Calculated properties

CdZn₂Se₃(112̄0) surface in #156 (8.2 Å film) was studied in GLLB-SC, where its theoretical electronic band gap equals 2.95 eV.